The reaction O-[C5H13O2Si]* + MoF6 → O-MoF5* + [C5H13O2Si]F at a full inhibitor layer of trimethoxy(propyl)silane (bound by Si(nPr)(OMe)3 + H* → SiC5H13O2* + CH4O; 2.8 per nm²) on amorphous SiO2 with 4.1 OH per 100 Å² of surface (1.45 nm² cell) was studied in r²SCAN+rVV10 (remark: an unconfirmed saddle; one patch of a glass that a learned potential made; the slab has a lower form), where its transition-state Bader charge of the reacting O atom equals -1.46 e, its transition-state Bader charge of the reacting Si atom equals 3.21 e, its transition-state Bader charge of the reacting Mo atom equals 3.17 e and its transition-state Bader charge of the reacting F atom equals -0.74 e.